DFT results

Crystal & Symmetry & Case & Theory & Result \\
\hline
Zr2TiAl3 & P63/mmc & (10-10) surface, 9.3 Å film & EAM (force field) & surface energy 1.17 J/m² \\
ScZr$_{2}$Zn$_{3}$ & P4/mmm, tetragonal & neutral missing Zn atom (VZn) (next to 4 Sc and 4 Zr), cell size N$_{atoms}$ = 24 & DFT (r2SCAN) & density of states within about 0.4 eV of the Fermi level 0.775 states/eV per atom \\
(101) Sc$_{5}$Si$_{3}$ surface & I4/mcm, tetragonal & d$_{slab}$ = 7.1 Å & DFT (PBEsol) & work function 3.49 eV \\
D03 Fe$_{3}$Ga & - & - & PBEsol+DMFT & largest lasting moment of a d shell in the paramagnet 2.351 μB; largest instantaneous moment of a d shell 2.629 μB \\